Calculated properties

SevenNet-0 (machine-learned potential) run on TiMoGe₂Si₂ (F222, No. 22) finished: isotropic shear modulus μ (Hill approximation) = 45.07 GPa, VRH Young's modulus = 123.5 GPa, Voigt-Reuss-Hill Poisson ratio ν_VRH = 0.370, polycrystalline longitudinal sound velocity = 5.856 km s⁻¹, isotropic aggregate V_S = 2.656 km s⁻¹, Debye temperature derived from elastic moduli = 361.9 K
PBEsol run on C14 Laves phase TaCo₂ finished: DOS near E_F (about ±0.4 eV) = 1.400 states/eV per atom
PBE run on TaWN₂ (010) surface (Pmc2₁, No. 26), 5.8 Å film finished: vacuum work function = 4.39 eV
LDA run on HfSnS2Se2 (Pm), sheet, 1 layer (remark: doubtful) finished: vacuum work function = 6.15 eV